In2OSc6 (Fm-3m) by HSE => DOS near E_F (about ±0.2 eV) 0.866 states/eV per atom
HfSn2O6 (P-31m), -1.2% uniaxial strain along [0001] by HSE => calculated E_g (direct) 4.817 eV, elastic strain energy 0.904 meV atom⁻¹, longitudinal stress in uniaxial tension (+) or compression (−) -1.987 GPa
InSbS4 (P2/m), -1% uniaxial strain along [010] by optPBE-vdW (remark: without LO-TO splitting) => highest-frequency Γ mode without LO–TO splitting 325 cm⁻¹
AlZn (Cm) by HSE => DOS near E_F (about ±0.2 eV) 0.272 states/eV per atom
mercury tungstate (C2/c) by HSE06+BSE => E_B of the lowest-lying direct exciton 0.565 eV, BSE refractive index at 589 nm 2.325
Co4Ta6TiV (Amm2) by HSE => atomic volume 15 Å³ per atom
As8Ca5 (C2/m) by r²SCAN => mean nearest-neighbour (NN) separation for arsenic 2.386 Å
LiFe2Si (Fm-3m) by GGA-PBEsol => DOS near E_F (about ±0.2 eV) 1.242 states/eV per atom, Fermi velocity averaged over the Fermi surface 2.581 10⁵ m/s, spin polarization near E_F -78.35 %, polycrystalline shear modulus in the Voigt-Reuss-Hill approximation 66.72 GPa, Hill-averaged Young's modulus 177.5 GPa, elastic modulus C11 205.9 GPa
NbSe8Ta3 (R-3m) by r2SCAN+rVV10 (remark: doubtful: it includes the strain energy of another functional's geometry) => mixing enthalpy with respect to R-3m TaSe2 and R-3m NbSe2 -2.123 meV atom⁻¹
zinc-blende ZnSe (F-43m), -2% biaxial strain in the (110) plane by r²SCAN => elastic strain energy 7.306 meV atom⁻¹, direction-averaged in-plane stress σ_ip (positive for tension) -2.536 GPa
BaCu2O2 (I4_1/amd), at p = 6 GPa by r²SCAN => calculated E_gap 1.7 eV
BeHg3S2Se2 (Fmm2), -2% biaxial strain in the (001) plane by SevenNet-0+D3(BJ) (machine-learned potential) (remark: without LO-TO splitting) => highest-frequency Γ mode without LO–TO splitting 498 cm⁻¹
Ga4InP3Sb2 (R3m), constrained to the InGa4As3Sb2 lattice by r²SCAN => nearest-neighbor distance averaged over all atoms 2.514 Å, average distance from the P site to its 4 nearest neighbors 2.533 Å
Mg2SiGe2 (Cm) by BEEF-vdW => atomic volume 22 Å³ per atom
indium monoselenide (Pnnm), constrained to the InS lattice by r²SCAN => calculated E_gap 1.1 eV; vs experimental value: unstrained InSe (hexagonal): band gap 1.32 eV (30 K)
AuBrS2 (C222_1) by rVV10 => electron effective mass m* 0.37 m₀
Cd3MgSTe3 (Pm) by HSE => density 5.011 g/cm³, nearest-neighbor distance averaged over all atoms 2.674 Å, unit-cell edge length a 7.776 Å, cell length b 4.503 Å, unit-cell edge length c 7.781 Å, lattice parameter β (conventional cell) 109.2 °
SnB2TiO6 (R-3) by GGA-PBEsol => Debye temperature Θ_D from the average sound velocity 524.0 K
F6HgIn2Mn (Fm-3m) by PBEsol+U => highest spin magnetic moment among all atomic sites 4.594 Bohr magnetons
As5Ga6P (P-4m2) by r2SCAN0 => calculated E_gap 2.5 eV
CsIr3Rb2S6 (Cm) by GGA-PBEsol => K_0 77 GPa
CuS3Sr2 (Immm), constrained to the Ba2CuS3 lattice by r2SCAN+SOC => calculated E_gap 0.0 eV
BeHg2SSe2 (P3m1) by HISS => calculated E_g (direct) 0.822 eV, hole effective mass m_h* harmonically averaged over directions 0.257 m₀
Cl5Cs2FKPd (Cm) by r²SCAN => density 3.482 g/cm³, nearest-neighbor distance averaged over all atoms 2.542 Å, unit-cell edge length a 9.785 Å, cell length b 11.10 Å, unit-cell edge length c 7.136 Å, lattice parameter β (conventional cell) 131.6 °
AuGeHf4N2 (P-6m2) by LAK (remark: doubtful: it includes the strain energy of another functional's geometry) => ΔH_f -1.1 eV/atom
HgMg3O4 (Cmmm) by GGA-PBEsol => K_0 150 GPa
Cs3I2N6Rb (P4) by HSE => calculated E_gap 5.2 eV
CCa2La4NSn2 (I4/mmm) by HSE => atomic volume 26 Å³ per atom
CdCu2SeSnTe3 (Cm) by r²SCAN => softest optical mode frequency at q = 0 (negative if unstable) 45.15 cm⁻¹
silver (Fm-3m), +1.5% biaxial strain parallel to (111) by LAK => ρ_0λ within the basal plane 9.239 10⁻¹⁶ Ω m², ρλ figure of merit for c-axis transport 9.120 10⁻¹⁶ Ω m², elastic strain energy 3.472 meV atom⁻¹, direction-averaged in-plane stress σ_ip (positive for tension) 1.657 GPa
NbSb2Ta (Pmm2) by PET-MAD-S 1.6 (machine-learned potential) => polycrystalline shear modulus in the Voigt-Reuss-Hill approximation 53.88 GPa, Hill-averaged Young's modulus 140.4 GPa, Poisson's ratio ν_H in the Hill approximation 0.303, polycrystalline longitudinal sound velocity 4.356 km/s, transverse elastic wave velocity in the polycrystal 2.316 km/s, Debye temperature Θ_D from the average sound velocity 277.6 K
AlAsRu (P4/nmm), constrained to the MgRuAs lattice by r²SCAN => ρλ figure of merit for c-axis transport 27.34 10⁻¹⁶ Ω m²